| Compound | Space group | Case | Theory | Remark | Result |
|---|---|---|---|---|---|
| C1 Ge2 Sn3 | P3m1 | - | revTPSS | - | near-Fermi-level density of states (DOS, window half-width ≈ 0.2 eV) 0.119 states/eV per atom |
| Cu2 Te2 Tl1 | I4/mmm | +0.5% biaxial strain in the (001) plane | LDA | - | near-Fermi-level density of states (DOS, window half-width ≈ 0.2 eV) 0.356 states/eV per atom |
| NaSn2As2 | R-3m | +2.4% uniaxial strain along [1-100] | r2SCAN | - | near-Fermi-level density of states (DOS, window half-width ≈ 0.2 eV) 0.235 states/eV per atom |
| Al6 Cu1 Ru1 | P-6m2 | - | RPBE | - | near-Fermi-level density of states (DOS, window half-width ≈ 0.2 eV) 0.382 states/eV per atom |
| TaMoS3Te | P3m1 | - | LDA (VWN) | - | near-Fermi-level density of states (DOS, window half-width ≈ 0.2 eV) 0.549 states/eV per atom |
| Cu1 Ga1 In1 O4 | R3m | - | LDA | - | near-Fermi-level density of states (DOS, window half-width ≈ 0.2 eV) 0.226 states/eV per atom; spin polarization near the Fermi level -94.58 %; largest on-site spin moment 0.598 μB |
| hcp Li | P63/mmc | +1.2% biaxial strain in the (11-20) plane | PBEsol | - | near-Fermi-level density of states (DOS, window half-width ≈ 0.2 eV) 0.493 states/eV per atom; ⟨vF⟩ 7.888 10⁵ m/s; E_strained − E_unstrained 0.464 meV per atom; mean biaxial stress (tension positive) 0.283 GPa |
| B2 Co1 Fe1 | Pmc21 | +1.6% uniaxial strain along [001] | PBE | - | near-Fermi-level density of states (DOS, window half-width ≈ 0.2 eV) 0.541 states/eV per atom; spin polarization near the Fermi level -59.61 %; largest on-site spin moment 1.180 μB; E_strained − E_unstrained 1.410 meV per atom; stress along the uniaxial loading direction (positive for tension) 3.791 GPa |
| Ni5 Pt1 Si3 | Amm2 | +2.4% biaxial strain in the (001) plane | r2SCAN | doubtful: it relaxed to a cell whose proportions differ from the given one's by over 8% | near-Fermi-level density of states (DOS, window half-width ≈ 0.2 eV) 0.233 states/eV per atom; E_strained − E_unstrained 9.477 meV per atom; mean biaxial stress (tension positive) 5.358 GPa |
| RhPt2Pd2Au3 | P2/m | -3% biaxial strain in the (001) plane | TPSS | doubtful | near-Fermi-level density of states (DOS, window half-width ≈ 0.2 eV) 1.200 states/eV per atom; largest on-site spin moment 0.137 μB |
| alpha-Ta2C | P-3m1 | -1% biaxial strain in the (0001) plane | LDA | doubtful: the k-mesh, or the interpolation on it, may be too coarse | near-Fermi-level density of states (DOS, window half-width ≈ 0.2 eV) 0.227 states/eV per atom; ⟨vF⟩ 3.937 10⁵ m/s |
| GaAlCO | P3m1 | - | LDA | doubtful: the average over energy may be far from the value at the Fermi level itself, and can even change the other way | near-Fermi-level density of states (DOS, window half-width ≈ 0.2 eV) 0.130 states/eV per atom |
| Cu1 O2 Sn1 | I4mm | - | LDA | - | near-Fermi-level density of states (DOS, window half-width ≈ 0.2 eV) 0.531 states/eV per atom; ⟨vF⟩ 3.169 10⁵ m/s |
| ordered NbS0.5SeTe0.5 | P3m1 | - | LDA | - | near-Fermi-level density of states (DOS, window half-width ≈ 0.2 eV) 1.019 states/eV per atom |
| Co2 Ni1 Si6 | P-3m1 | at 5 GPa | rev-vdW-DF2 | - | near-Fermi-level density of states (DOS, window half-width ≈ 0.2 eV) 0.230 states/eV per atom |
| Ir1 Mo1 O5 | Amm2 | -0.8% biaxial strain in the (001) plane | PBEsol | doubtful | near-Fermi-level density of states (DOS, window half-width ≈ 0.2 eV) 0.253 states/eV per atom |